Q: What does GGA-PBE give for GeNiSi (space group F4̄3m)?
A: The density of states within about 0.2 eV of the Fermi energy is 0.341 states/eV per atom and the mean Fermi speed is 7.732 10⁵ m/s.

Q: What does HSE06@PBE give for CO2 (space group P213)?
A: The computed band-gap energy is 6.1 eV.

Q: What does GGA-PBEsol give for Ni4GeSi (space group Pmn21) (+1% uniaxial strain along [010])?
A: The density of states within about 0.4 eV of the Fermi energy is 0.430 states/eV per atom, the strain energy Es is 0.465 meV/atom and the axial stress under uniaxial loading (tensile positive) is 1.090 GPa.

Task: estimate the PET-OMat-S (machine-learned potential) result for HfVGe₂ (space group R3̄m).
Answer: stiffness matrix element C44 83.88 GPa, Hill-averaged Poisson ratio 0.384, longitudinal wave velocity of the polycrystalline aggregate 4.468 km s⁻¹, shear sound speed (polycrystalline) 1.942 km s⁻¹ and Debye temperature ΘD from the average sound velocity 250.3 K